## ordered AlP0.25As0.5Sb0.25 in R3m, no. 160
DFT (PBEsol) results
electron effective mass: 0.33 electron masses